DFT results

[r2SCAN+rVV10 shifted to the HSE06 gap] Tl₂CdSiS₄ in I4̄2m: calculated optical absorption onset relative to E_g = 0.87 eV, direct absorption edge (α = 10 μm⁻¹) = 2.79 eV, direct absorption coefficient at 589 nm = 0.049 per μm, ideal solar cell efficiency for a 0.5 μm thick absorber with direct absorption only = 8.8 %
[r2SCAN+U shifted to the HSE06 gap] NaBiMoReO8 in I-4: calculated optical absorption onset relative to E_g = 0.09 eV, direct absorption edge (α = 10 μm⁻¹) = 1.76 eV, direct absorption coefficient at 589 nm = 17 per μm, ideal solar cell efficiency for a 0.5 μm thick absorber with direct absorption only = 25.8 %
[r2SCAN+rVV10 shifted to the HSE06 gap] Sn₂SiSe₄ in P2₁/m: calculated optical absorption onset relative to E_g = 0.65 eV, direct absorption edge (α = 10 μm⁻¹) = 2.34 eV, direct absorption coefficient at 589 nm = 2.7 per μm, ideal solar cell efficiency for a 0.5 μm thick absorber with direct absorption only = 15.0 %
[r2SCAN+rVV10 shifted to the HSE06 gap] Cs₃PaSn₂S₆ in C2/m: calculated optical absorption onset relative to E_g = 0.59 eV, direct absorption edge (α = 10 μm⁻¹) = 3.16 eV, direct absorption coefficient at 589 nm = 0.00 per μm, ideal solar cell efficiency for a 0.5 μm thick absorber with direct absorption only = 8.7 %